Calculated properties

cristobalite-like germanium diselenide in I-42d, #122, nickel substituting for germanium / HSE06 hybrid DFT / distance from the Ni atom to its nearest neighbour, Se (charge +1) 2.36 Å / displacement of the Ni atom from the lattice site (charge +1) 0.73 Å / distance from the Ni atom to its nearest neighbour, Se (charge 0) 2.28 Å / displacement of the Ni atom from the lattice site (charge 0) 0.04 Å / distance from the Ni atom to its nearest neighbour, Se (charge -1) 2.32 Å / displacement of the Ni atom from the lattice site (charge -1) 0.01 Å